Calculated properties

Q: What does r2SCAN give for interstitially incorporated Ni in amorphous GeO₂ (charge state +3, ground-state site in each structural model, averaged over models) (remark: a learned potential made the glass; charge or spin leaves the guest in some cells; an electronic state is unsure)?
A: The Bader charge of Ni is 1.41 e and the net spin moment is 1 μB.

Q: What does r2SCAN give for interstitially incorporated Ni in amorphous HfSiO₄ (charge state -1, ground-state site in each structural model, averaged over models) (remark: a learned potential made the glass)?
A: The Bader charge of Ni is 0.13 e and the net spin moment is 1 μB.

Task: estimate the r2SCAN on r2SCAN+rVV10 geometries result for a Ni atom (in HNiS; bonded to S, and to 2 O of the surface) of the adsorbed product of the step O-Ni(C5H5)* + H2S → O-Ni(SH)* + CpH (earlier: NiCp2 binds at O-H and loses Cp as CpH) on (101) surface of α-cristobalite SiO₂ with a single-silanol density of 4.9 nm⁻² (adsorption density 0.61 nm⁻²) (remark: the product may have lower forms).
Answer: Bader charge of Ni (ground state) 1.01 e and local spin moment of Ni (ground state) 1.57 μB

Task: estimate the r2SCAN result for vacancy-mediated migration of Ni in RhSi (space group Pnma) (substitutional on the Si site, paired with a Si vacancy, b < a < c setting).
Answer: Bader charge of Ni (at the transition state) 0.01 e, magnetic moment of Ni (at the transition state) 0.8 μB, relaxation volume (at the transition state) -2.1 Å³, shortest Ni-Si distance (at the transition state) 2.20 Å and shortest Ni-Rh distance (at the transition state) 2.47 Å

Task: estimate the r2SCAN result for interstitially incorporated Ni in amorphous Ga₂O₃ (charge state +2, ground-state site in each structural model, averaged over models) (remark: a learned potential made the glass).
Answer: Bader charge of Ni 1.25 e and net spin moment 2 μB

Task: estimate the r2SCAN result for vacancy-mediated migration of Ni in NbSi₂ (space group P6₂22) (on the Nb sublattice, in a pair with one Nb vacancy).
Answer: Bader charge of Ni (in the lowest state) -0.13 e, magnetic moment of Ni (in the lowest state) 0 μB, relaxation volume (in the lowest state) -10.8 Å³, shortest Ni-Si distance (in the lowest state) 2.51 Å and shortest Ni-Nb distance (in the lowest state) 3.17 Å